Within B3LYP-D4/C-PCM with 12 explicit outer waters, aqueous [FeCl(H2O)5]²⁺ (octahedral, sextet) is found to have an average first-shell Fe–Cl distance of 2.292 angstrom, a mean bond length ⟨Fe–Ow⟩ of 2.071 angstrom, a nHB donated to outer-shell waters of 10 and a number of HOH···solute hydrogen bonds from the outer waters of 1.